Simulation summary

Ti2CoGa in P4/mmm, Pd_Co, substituted fraction x = 1/8 by r²SCAN => density of states within about 0.4 eV of the Fermi level 0.937 states/eV per atom